First-principles data

monoclinic Pt3Si
functional: HSEsol
density of states within about 0.2 eV of the Fermi level: 0.140 states/eV per atom

C4H4I2ZnN2 [Imma], at 1.5 GPa
functional: rVV10
electron effective mass: 1.15 electron masses

NpS2 [P4/nmm]
functional: r²SCAN+SOC
calculated band gap: 0.00 eV

Mg3SSe2 [P3m1]
functional: r²SCAN
density: 2.918 g/cm³
mean distance to the nearest neighbour: 2.511 Å
lattice constant a: 4.130 Å
lattice constant c: 20.26 Å
mean distance from the Mg site to its 4 nearest neighbours: 2.531 Å